Ga2AlAs2Bi (I-4m2) | PET-MAD-S 1.6 (machine-learned potential) | Voigt–Reuss–Hill shear modulus: 35.76 GPa | Young's modulus (Voigt–Reuss–Hill average): 89.01 GPa | single-crystal elastic constant C11: 108.5 GPa | single-crystal elastic constant C12: 25.43 GPa | single-crystal elastic constant C13: 41.73 GPa | single-crystal elastic constant C33: 88.00 GPa
NbBiSn2O6, ultrathin sheet, +3.2% equibiaxial in-plane strain | DFT-PBEsol | E_strain: 19.25 meV atom⁻¹ | avg. in-plane σ2D (tension > 0): 3.552 N/m
ZnGeN2 (R-3m) | DFT-PBEsol | average electron effective mass: 0.43 mₑ
AlIn2Sb3 (P3m1) | PET-OMat-S (machine-learned potential) | single-crystal elastic constant C44: 16.95 GPa | Voigt-Reuss-Hill Poisson ratio ν_VRH: 0.289 | HV (empirical estimate): 2.890 GPa | polycrystalline P-wave velocity: 3.587 km/s | vt (polycrystal): 1.954 km/s | elastic Debye temperature θD: 199.7 K
BScN2 (P-4m2) | PET-OMAD-S (machine-learned potential) | V/N: 10 Å³ per atom
Mg4SSeTe2 (R3m) | PET-OMAD-S (machine-learned potential) | bulk modulus B0: 41 GPa
TaC (P63/mmc) | DFT-PBEsol | DOS within ~0.2 eV of EF: 0.423 states/eV per atom | mean carrier speed at the Fermi energy: 6.329 10⁵ m/s
Mo3Mn3IrPd (Pm) | DFT-PBE | V/N: 14 Å³ per atom
Mg2SiGeO6 (R3), biaxial ε∥ = +1.5%, (0001) plane | DFT (LDA) | static relative permittivity: 10
Cr3CuScO8 (P63mc) | PBE+U | unit cell dimension a: 5.906 Å | c lattice constant: 9.546 Å
InAlAsSb (Pmm2), +1.2% uniaxial strain along [001] | DFT-PBEsol | E_strain: 0.622 meV atom⁻¹ | uniaxial stress (tension positive): 0.602 GPa
AgMnOF3 (P21) | DFT-r2SCAN | net magnetization: 0.5 μ_B/atom